Calculated properties

Calculations on Mn3(PO4)2 [P21/c] (at 300 K) with r2SCAN+U yield a cubic forces at classical thermal displacements percent of harmonic of 14, a four phonon percent of heat carrying phonons scattering of 13 and a tunnelling percent of conductivity of 30.
Calculations on Ba2MnSi2O7 [P-421m] (at 600 K) with r2SCAN+U yield a cubic forces at classical thermal displacements percent of harmonic of 21, a four phonon percent of heat carrying phonons scattering of 12 and a tunnelling percent of conductivity of 29.
Calculations on CaMg5S6 [No. 12] (calculated at 600 K) with r2SCAN yield a cubic forces at classical thermal displacements percent of harmonic of 25 and a four phonon percent of heat carrying phonons scattering of 20.
With r2SCAN+rVV10, we obtain for stannite Cu2HgSiTe4 [No. 121] (calculated at 300 K) a cubic forces at classical thermal displacements percent of harmonic of 22, a four phonon percent of heat carrying phonons scattering of 22 and a tunnelling percent of conductivity of 3.
Calculations on K6MnSe4 [P63mc] (at 300 K) with r2SCAN+rVV10 yield a cubic forces at classical thermal displacements percent of harmonic of 26, a four phonon percent of heat carrying phonons scattering of 9 and a tunnelling percent of conductivity of 19.
Calculations on potassium tetrabromoaluminate (KAlBr4) [No. 52] (calculated at 300 K) with r2SCAN+rVV10 yield a cubic forces at classical thermal displacements percent of harmonic of 21, a four phonon percent of heat carrying phonons scattering of 25 and a tunnelling percent of conductivity of 40.
Calculations on Na3CrCl6 [No. 163] (calculated at 300 K) with r2SCAN+U yield a cubic forces at classical thermal displacements percent of harmonic of 23, a four phonon percent of heat carrying phonons scattering of 15 and a tunnelling percent of conductivity of 26.
With r2SCAN+U+rVV10, we obtain for beta-titanium tribromide [No. 193] (calculated at 300 K) a cubic forces at classical thermal displacements percent of harmonic of 19, a four phonon percent of heat carrying phonons scattering of 24 and a tunnelling percent of conductivity of 2.
With r2SCAN, we obtain for Ba3Y2Cu2PtO10 [No. 12] (calculated at 300 K) a cubic forces at classical thermal displacements percent of harmonic of 16, a four phonon percent of heat carrying phonons scattering of 6 and a tunnelling percent of conductivity of 10.
With r2SCAN+U, we obtain for double perovskite barium manganese tungstate (calculated at 300 K) a cubic forces at classical thermal displacements percent of harmonic of 17, a four phonon percent of heat carrying phonons scattering of 13 and a tunnelling percent of conductivity of 8.
Calculations on Sc5Ge3 [P63/mcm] (at 600 K) with r2SCAN yield a cubic forces at classical thermal displacements percent of harmonic of 21, a four phonon percent of heat carrying phonons scattering of 14 and a tunnelling percent of conductivity of 10.
With r2SCAN, we obtain for FeAl6 [No. 63] (calculated at 300 K) a cubic forces at classical thermal displacements percent of harmonic of 16, a four phonon percent of heat carrying phonons scattering of 10 and a tunnelling percent of conductivity of 12.
Calculations on GeSi [P-6m2] (at 600 K) with r2SCAN yield a cubic forces at classical thermal displacements percent of harmonic of 20, a four phonon percent of heat carrying phonons scattering of 16 and a tunnelling percent of conductivity of 0.00.
With r2SCAN+rVV10, we obtain for KMgAs [No. 129] (calculated at 300 K) a cubic forces at classical thermal displacements percent of harmonic of 19, a four phonon percent of heat carrying phonons scattering of 11 and a tunnelling percent of conductivity of 2.
With r2SCAN, we obtain for zinc sulphide (ZnS) [No. 156] (calculated at 600 K) a cubic forces at classical thermal displacements percent of harmonic of 29, a four phonon percent of heat carrying phonons scattering of 31 and a tunnelling percent of conductivity of 4.
With r2SCAN, we obtain for ZnBe2S3 [Fdd2] (at 300 K) a cubic forces at classical thermal displacements percent of harmonic of 16, a four phonon percent of heat carrying phonons scattering of 5 and a tunnelling percent of conductivity of 2.
Calculations on indium oxychloride (InOCl) [No. 59] (calculated at 600 K) with r2SCAN+rVV10 yield a cubic forces at classical thermal displacements percent of harmonic of 24, a four phonon percent of heat carrying phonons scattering of 26 and a tunnelling percent of conductivity of 4.
Calculations on Mg3NiO4 [Pm-3m] (at 300 K) with r2SCAN+U yield a cubic forces at classical thermal displacements percent of harmonic of 15, a four phonon percent of heat carrying phonons scattering of 6 and a tunnelling percent of conductivity of 2.
Calculations on InAlN2 [Pmc21] (at 600 K) with r2SCAN yield a cubic forces at classical thermal displacements percent of harmonic of 20, a four phonon percent of heat carrying phonons scattering of 8 and a tunnelling percent of conductivity of 0.00.
With r2SCAN+rVV10, we obtain for tantalum(V) oxybromide (TaOBr3) [No. 12] (calculated at 600 K) a cubic forces at classical thermal displacements percent of harmonic of 24, a four phonon percent of heat carrying phonons scattering of 20 and a tunnelling percent of conductivity of 9.
With r2SCAN+rVV10, we obtain for In2S5 [No. 9] (calculated at 300 K) a cubic forces at classical thermal displacements percent of harmonic of 19, a four phonon percent of heat carrying phonons scattering of 23 and a tunnelling percent of conductivity of 21.
Calculations on lanthanum oxyhydride (LaHO) [No. 129] (calculated at 300 K) with r2SCAN yield a cubic forces at classical thermal displacements percent of harmonic of 16, a four phonon percent of heat carrying phonons scattering of 3 and a tunnelling percent of conductivity of 3.
Calculations on Cu2InGaS4 [No. 82] (calculated at 300 K) with r2SCAN yield a cubic forces at classical thermal displacements percent of harmonic of 21, a four phonon percent of heat carrying phonons scattering of 15 and a tunnelling percent of conductivity of 2.
Calculations on La2NHTe [No. 119] (calculated at 600 K) with r2SCAN yield a cubic forces at classical thermal displacements percent of harmonic of 22, a four phonon percent of heat carrying phonons scattering of 16 and a tunnelling percent of conductivity of 5.